DFT results

| crystal | system | functional | remark | stable charge state at the VBM of amorphous Y<sub>2</sub>O<sub>3</sub> [e] | equilibrium defect charge in the n-type limit, E<sub>F</sub> = E<sub>C</sub> of amorphous Y<sub>2</sub>O<sub>3</sub> [e] |
|---|---|---|---|---|---|
| interstitial H near the a-Y<sub>2</sub>O<sub>3</sub>/a-SiO<sub>2</sub> interface | located 5.6 Å inside the amorphous Y<sub>2</sub>O<sub>3</sub> layer from interface 2, coordinated by 1 O + 1 Y at charge +1 and by 4 Y at charge -2 | HISS | one site in one model; shallow levels aren't counted; its depth differs with its charge | 1 | -1 |